Calculated properties

According to r²SCAN, a free-standing 2D crystal of tetragonal ZnPbO2 in P4mm (1 ML) (remark: doubtful) has a VBM depth below vacuum of 4.2 eV.
According to LDA, a free-standing 2D crystal of hexagonal PbBr2 in P6_3mc (1 ML) has a VBM depth below vacuum of 7.3 eV.
At the GGA-PBEsol level, the (100) surface of perovskite MgGeO3 in Pnma (7.7 Å film) shows a VBM depth below vacuum of 6.5 eV.
According to GGA-PBE, a trigonal SnGeSi4(11-20) slab in P3m1 (4.0 Å slab, dangling bonds saturated with H) has a VBM depth below vacuum of 5.1 eV.
According to GGA-PBE, a (110) slab of InSb (thickness of about 9 Å, with substitution of the outermost Sb by As) has a VBM depth below vacuum of 4.8 eV.
At the LDA level, a sheet of δ-GaSe in P63mc (2 layers) shows a VBM depth below vacuum of 5.7 eV. In the lab, GaSe (phase not stated) shows an ionisation energy of 5.4 eV.
According to HSE, a free-standing 2D crystal of 2H-WTe2 (N = 3 layers) has a VBM depth below vacuum of 5.0 eV.
According to GGA-PBE, a monoclinic SnSi2CGe2(010) slab in Cm (film 3.7 angstroms in thickness) has a VBM depth below vacuum of 4.8 eV.
At the HSE level, a monoclinic Co2AgNaO4(010) slab in C2/m (film 5.7 angstroms in thickness) (remark: doubtful: the step to a band edge, which was taken from another method's bands, may not hold here) shows a VBM depth below vacuum of 5.2 eV.
According to PBEsol+D3, a free-standing 2D crystal of monoclinic Ga3TlGe4Te4 in Cm (1 ML) (remark: doubtful) has a VBM depth below vacuum of 4.8 eV.
According to LDA, a sheet of GeTe has a VBM depth below vacuum of 4.3 eV.
At the GGA-PBEsol level, a hexagonal Al2CO(11-20) slab in P-6m2 (film 6.9 angstroms in thickness) shows a VBM depth below vacuum of 5.3 eV.
According to GGA-PBE, a tetragonal In2CdSe4(101) slab in I-42m (film 5.2 angstroms in thickness) has a VBM depth below vacuum of 6.0 eV.
At the GGA-PBEsol level, an orthorhombic CoNaF4(010) slab in Cmmm (film 10.7 angstroms in thickness) shows a VBM depth below vacuum of 7.1 eV.
At the HSE06@PBE level, a trigonal Be2CaAs2(11-20) slab in P-3m1 (film 3.9 angstroms in thickness) shows a VBM depth below vacuum of 4.8 eV.
According to PBE+rVV10L, a free-standing 2D crystal of monoclinic HfSSe in P2_1/m (N = 3 layers) has a VBM depth below vacuum of 5.8 eV.
At the GGA-PBEsol level, the (010) surface of CdZnSe2 in Cm (4.1 Å film) shows a VBM depth below vacuum of 6.0 eV.
According to r²SCAN, a tetragonal Pb2SeTe(110) slab in P4mm (film 9.5 angstroms in thickness) has a VBM depth below vacuum of 4.7 eV.
According to vdW-DF, a free-standing 2D crystal of tetragonal BiSrS2F in P4/nmm (1 ML) has a VBM depth below vacuum of 5.3 eV.
According to GGA-PBEsol, a cubic Ag2O(111) slab in Pn-3m (film 10.9 angstroms in thickness) has a VBM depth below vacuum of 5.0 eV.
According to PBE+D3, the (10-11) surface of hexagonal La2O3 in P-3m1 (8.9 Å film) has a VBM depth below vacuum of 2.2 eV.
According to PBE+D3, the (010) surface of Hg3S2Se in Cm (6.3 Å film) has a VBM depth below vacuum of 5.5 eV.
At the GGA-PBE level, the (110) surface of rock-salt PbSe in Fm-3m (15.4 Å film) shows a VBM depth below vacuum of 4.5 eV.
At the PBE+D4 level, a hexagonal Al2CuAgO4(11-20) slab in P-6m2 (film 4.4 angstroms in thickness) shows a VBM depth below vacuum of 4.6 eV.